DFT results

Task: estimate the G0W0@r2SCAN result for rhombohedral GaS<sub>2</sub> [R3m, no. 160].
Answer: G0W0 electron inelastic scattering length at 5 eV 1.2 nm, G0W0 hole lifetime at 2 eV 2.0 fs and G0W0 hole inelastic mean free path at 2 eV 0.7 nm